Computed values

Σ55 (756)[11-2] symmetric tilt grain boundary in fcc Cu by r²SCAN -> closest Cu-Cu approach 2.33 Å